Calculated properties

a Si vacancy near the interface of SiO2 on Si(001) under 1.5% biaxial compression, 7.7 Å into the Si from interface 1, at a site bonded to 4 Si | hybrid DFT (HSE06) (remark: one site in one model; one charge is only metastable; this method missed its lab check) | transition level above valence band of Si (+2/+1): -0.31 eV | transition level below conduction band of Si (+2/+1): 1.25 eV | transition level above valence band of amorphous SiO2 (+2/+1): 3.22 eV | transition level below conduction band of amorphous SiO2 (+2/+1): 4.26 eV | transition level above valence band of Si (+1/0): -0.04 eV | transition level below conduction band of Si (+1/0): 0.98 eV